Calculated properties

## alpha-Al2O3 (R-3c), Cl on O's site next to Ge on Al's site, charge +1, spin 1/2, about C1 symmetry, nucleus: Al with 5 O at 1.77 to 2.02 Å and 1 Cl at 2.12 Å, 4.07 Å from the atom with the most spin
HSE06 results
remark: this charge is never the stable one; the isotropic part lacks core polarization
aluminum-27 A-tensor principal value closest to zero: 4.70 MHz
intermediate-magnitude principal component of A(²⁷Al): 4.92 MHz
²⁷Al principal hyperfine constant A_ii (largest in magnitude): 6.58 MHz

## wurtzite AlN, Be_{Al} defect, charge 0, spin 1/2, about C3v symmetry, nucleus: Al with 4 N at 1.89 to 1.91 Å, 4.97 Å from the atom with the most spin, mean of 3 alike
HSE06 results
remark: the isotropic part lacks core polarization
aluminum-27 A-tensor principal value closest to zero: 0.90 MHz
intermediate-magnitude principal component of A(²⁷Al): 1.02 MHz
²⁷Al principal hyperfine constant A_ii (largest in magnitude): 3.17 MHz

## cubic C (Fd-3m), nearest-neighbor Al_{C}–Va_{C} pair, charge -2, spin 1/2, about C2h symmetry, nucleus: Al with 6 C at 2.00 to 2.02 Å, part of the defect, 2.02 Å from the atom with the most spin
HSE06 results
remark: the isotropic part lacks core polarization
aluminum-27 A-tensor principal value closest to zero: -71.5 MHz
intermediate-magnitude principal component of A(²⁷Al): -75.3 MHz
²⁷Al principal hyperfine constant A_ii (largest in magnitude): -78.6 MHz

## β-Ga2O3 (C2/m), Al on Ga's site next to Li on Ga's site, charge +1, spin 3/2, on the Ga site with 4 O at a mean 1.84 Å and the Ga site with 6 O at a mean 2.00 Å, about C1 symmetry, nucleus: Al with 6 O at 1.87 to 2.02 Å, part of the defect, 1.94 Å from the atom with the most spin
HSE06 results
remark: the ground state is unsure; the isotropic part lacks core polarization
aluminum-27 A-tensor principal value closest to zero: -6.41 MHz
intermediate-magnitude principal component of A(²⁷Al): -7.52 MHz
²⁷Al principal hyperfine constant A_ii (largest in magnitude): -7.81 MHz

## wurtzite GaN (P63mc), nearest-neighbor Al_{Ga}–Mn_{Ga} pair, charge +1, spin 3/2, about C1 symmetry, nucleus: Al with 4 N at 1.88 to 1.90 Å, part of the defect, 3.21 Å from the atom with the most spin
HSE06 results
remark: the isotropic part lacks core polarization
aluminum-27 A-tensor principal value closest to zero: 5.18 MHz
intermediate-magnitude principal component of A(²⁷Al): 5.79 MHz
²⁷Al principal hyperfine constant A_ii (largest in magnitude): 7.78 MHz